Computed values

With scalar-relativistic ωB97M-V, we obtain for a free pair of neutral sodium and arsenic atoms (lowest electronic state found, relative to the separate atoms) (remark: not checked against measurements) an interaction energy (0.5 Å apart) of 734.6 eV, an interaction energy (0.6 Å apart) of 433.3 eV, an interaction energy (0.7 Å apart) of 258.9 eV, an interaction energy (0.8 Å apart) of 153.8 eV, an interaction energy (0.9 Å apart) of 93.24 eV and an interaction energy (1 Å apart) of 58.50 eV.

With scalar-relativistic ωB97M-V, we obtain for a free pair of neutral lithium and chromium atoms (lowest electronic state found, relative to the separate atoms) (remark: not checked against measurements) an interaction energy (2.2 Å apart) of -0.887 eV.

With scalar-relativistic CCSD(T), we obtain for a free pair of neutral magnesium and lanthanum atoms (lowest electronic state found, relative to the separate atoms) (remark: not checked against measurements) an interaction energy (0.6 Å apart) of 734.0 eV, an interaction energy (0.7 Å apart) of 444.8 eV, an interaction energy (0.8 Å apart) of 275.7 eV, an interaction energy (0.9 Å apart) of 179.4 eV, an interaction energy (1 Å apart) of 123.4 eV and an interaction energy (1.1 Å apart) of 88.50 eV.

With scalar-relativistic CCSD(T), we obtain for an isolated pair of neutral C and Sb atoms (lowest electronic state found, relative to the separate atoms) (remark: not checked against measurements) an interaction energy (1.1 Å apart) of 34.64 eV, an interaction energy (1.2 Å apart) of 20.54 eV, an interaction energy (1.3 Å apart) of 11.05 eV, an interaction energy (1.4 Å apart) of 4.839 eV, an interaction energy (1.5 Å apart) of 0.953 eV and an interaction energy (1.6 Å apart) of -1.340 eV.

Calculations on a free pair of neutral zinc and strontium atoms (lowest electronic state found, relative to the separate atoms) with scalar-relativistic PBE0 (remark: not checked against measurements) yield an interaction energy (3.25 Å apart) of 0.035 eV and an interaction energy (3.5 Å apart) of -0.058 eV.

With scalar-relativistic MP2, we obtain for a free pair of neutral scandium and copper atoms (lowest electronic state found, relative to the separate atoms) (remark: not checked against measurements; less sure, as one determinant describes the pair poorly) an interaction energy (0.25 Å apart) of 6846.8 eV, an interaction energy (1 Å apart) of 72.13 eV, an interaction energy (1.1 Å apart) of 44.83 eV, an interaction energy (1.2 Å apart) of 27.50 eV, an interaction energy (1.3 Å apart) of 16.76 eV and an interaction energy (1.4 Å apart) of 10.34 eV.

With scalar-relativistic LDA, we obtain for a free pair of neutral rhodium and tantalum atoms (lowest electronic state found, relative to the separate atoms) (remark: not checked against measurements) an interaction energy (0.8 Å apart) of 628.6 eV, an interaction energy (0.9 Å apart) of 366.0 eV and an interaction energy (1 Å apart) of 215.6 eV.

Calculations on an isolated pair of neutral Co and As atoms (lowest electronic state found, relative to the separate atoms) with scalar-relativistic MP2 (remark: not checked against measurements) yield an interaction energy (0.25 Å apart) of 9249.7 eV, an interaction energy (0.8 Å apart) of 273.2 eV, an interaction energy (0.9 Å apart) of 164.0 eV, an interaction energy (1.1 Å apart) of 56.25 eV, an interaction energy (1.2 Å apart) of 32.59 eV and an interaction energy (2 Å apart) of -1.479 eV.

Calculations on a free pair of neutral zinc and platinum atoms (lowest electronic state found, relative to the separate atoms) with scalar-relativistic LDA (remark: not checked against measurements; lacks spin-orbit coupling, which matters here) yield an interaction energy (1 Å apart) of 171.9 eV, an interaction energy (1.1 Å apart) of 107.0 eV, an interaction energy (1.2 Å apart) of 66.61 eV, an interaction energy (1.3 Å apart) of 41.06 eV, an interaction energy (1.4 Å apart) of 24.70 eV and an interaction energy (1.5 Å apart) of 14.20 eV.

With scalar-relativistic ωB97M-V, we obtain for a free pair of neutral copper and ruthenium atoms (lowest electronic state found, relative to the separate atoms) (remark: not checked against measurements) an interaction energy (0.7 Å apart) of 568.0 eV, an interaction energy (0.8 Å apart) of 327.8 eV, an interaction energy (0.9 Å apart) of 197.8 eV, an interaction energy (1 Å apart) of 121.9 eV, an interaction energy (1.1 Å apart) of 75.54 eV and an interaction energy (1.2 Å apart) of 46.80 eV.

With scalar-relativistic ωB97M-V, we obtain for a free pair of neutral krypton and tin atoms (lowest electronic state found, relative to the separate atoms) (remark: not checked against measurements) an interaction energy (2.2 Å apart) of 2.555 eV, an interaction energy (2.4 Å apart) of 1.161 eV, an interaction energy (2.6 Å apart) of 0.478 eV, an interaction energy (2.8 Å apart) of 0.152 eV, an interaction energy (3 Å apart) of 0.006 eV and an interaction energy (3.25 Å apart) of -0.057 eV.

With scalar-relativistic LDA, we obtain for a free pair of neutral helium and platinum atoms (lowest electronic state found, relative to the separate atoms) (remark: not checked against measurements; lacks spin-orbit coupling, which matters here) an interaction energy (1.2 Å apart) of 3.772 eV, an interaction energy (1.3 Å apart) of 1.641 eV, an interaction energy (1.4 Å apart) of 0.525 eV, an interaction energy (1.5 Å apart) of -0.006 eV, an interaction energy (1.6 Å apart) of -0.210 eV and an interaction energy (1.8 Å apart) of -0.189 eV.

Calculations on a free pair of neutral silver and platinum atoms (lowest electronic state found, relative to the separate atoms) with scalar-relativistic CCSD(T) (remark: not checked against measurements; lacks spin-orbit coupling, which matters here) yield an interaction energy (1.1 Å apart) of 179.6 eV, an interaction energy (1.2 Å apart) of 116.1 eV, an interaction energy (1.3 Å apart) of 74.88 eV, an interaction energy (1.4 Å apart) of 47.76 eV, an interaction energy (1.5 Å apart) of 30.27 eV and an interaction energy (1.6 Å apart) of 18.75 eV.

With scalar-relativistic PBE0, we obtain for a free pair of neutral selenium and cesium atoms (lowest electronic state found, relative to the separate atoms) (remark: not checked against measurements) an interaction energy (0.3 Å apart) of 10858.4 eV, an interaction energy (0.35 Å apart) of 7396.2 eV, an interaction energy (0.4 Å apart) of 5119.3 eV, an interaction energy (0.45 Å apart) of 3614.3 eV, an interaction energy (0.5 Å apart) of 2644.7 eV and an interaction energy (0.6 Å apart) of 1520.8 eV.

With scalar-relativistic Hartree-Fock, we obtain for a free pair of neutral boron and cadmium atoms (lowest electronic state found, relative to the separate atoms) (remark: not checked against measurements) an interaction energy (0.4 Å apart) of 949.9 eV, an interaction energy (0.45 Å apart) of 698.4 eV, an interaction energy (0.5 Å apart) of 528.2 eV, an interaction energy (0.6 Å apart) of 309.8 eV, an interaction energy (0.7 Å apart) of 180.0 eV and an interaction energy (0.8 Å apart) of 107.0 eV.

Calculations on a free pair of neutral fluorine and chlorine atoms (lowest electronic state found, relative to the separate atoms) with scalar-relativistic Hartree-Fock (remark: not checked against measurements) yield an interaction energy (0.1 Å apart) of 11330.6 eV, an interaction energy (0.125 Å apart) of 7958.5 eV, an interaction energy (0.15 Å apart) of 5878.3 eV, an interaction energy (0.2 Å apart) of 3484.9 eV, an interaction energy (0.25 Å apart) of 2196.8 eV and an interaction energy (0.3 Å apart) of 1454.5 eV.